Simulation summary

SrCaTi2O6 [P4mm], on the lattice of SrPbTi2O6 by GGA-PBEsol → lowest optical phonon frequency at Γ (imaginary shown as negative) -57.84 cm-1, ε∞ (isotropic average) 5.904, direction-averaged n(0) 2.430, Δn (ne − no) -0.105
Sc₃AlGaN₅ [Imm2], (010) plane strained biaxially by +0.75% by r²SCAN → lowest optical phonon frequency at Γ (imaginary shown as negative) 33.97 cm-1, ε∞ (isotropic average) 8.022, direction-averaged n(0) 2.832
hafnium zirconate (HfZrO₄) [P-4m2], 3 GPa by PET-OMat-S (machine-learned potential) → lowest optical phonon frequency at Γ (imaginary shown as negative) 89.41 cm-1
BaMgF₂Cl₂ [Cm] by PET-MAD-S 1.6 (machine-learned potential) → lowest optical phonon frequency at Γ (imaginary shown as negative) 53.15 cm-1
cubic strontium titanium oxide, (001) plane strained biaxially by +1.5% by LDA → lowest optical phonon frequency at Γ (imaginary shown as negative) -114.2 cm-1
niobium(IV) selenide (NbSe₂), sheet, -0.5% in-plane biaxial strain by GGA-PBEsol → lowest optical phonon frequency at Γ (imaginary shown as negative) 130.6 cm-1
HgZn2SeTe2 [P3m1] by GGA-PBE → lowest optical phonon frequency at Γ (imaginary shown as negative) 23.14 cm-1
HfWO₄ [I-4m2] by LDA → lowest optical phonon frequency at Γ (imaginary shown as negative) -78.07 cm-1
PbAs₂Se₂Te₂ [R-3m], constrained to the PbAs₂S₂Te₂ lattice by r²SCAN+rVV10 → lowest optical phonon frequency at Γ (imaginary shown as negative) 38.00 cm-1
AlB₄N₅ [R3m] by PET-MAD-S 1.6 (machine-learned potential) → lowest optical phonon frequency at Γ (imaginary shown as negative) 175.0 cm-1
Co2PtSi6 [Immm] by SevenNet-l3i5 (machine-learned potential) → lowest optical phonon frequency at Γ (imaginary shown as negative) 87.51 cm-1
fluorite-type cobalt disilicide [Fm-3m], 3 GPa by SCAN → lowest optical phonon frequency at Γ (imaginary shown as negative) 336.3 cm-1
Sr₂FeH₆ [Fm-3m] by r²SCAN → lowest optical phonon frequency at Γ (imaginary shown as negative) 143.2 cm-1
AlGaPAs [Pmc21], at 2 GPa by GGA-PBEsol → lowest optical phonon frequency at Γ (imaginary shown as negative) 65.14 cm-1
Mo₂S₃Se [P3m1], +1% [11-20] uniaxial strain, lateral dimensions fixed by PBE+D3(BJ) → lowest optical phonon frequency at Γ (imaginary shown as negative) 34.05 cm-1
PtAl₄ [Ccce] by PET-OMat-S (machine-learned potential) → lowest optical phonon frequency at Γ (imaginary shown as negative) -37.20 cm-1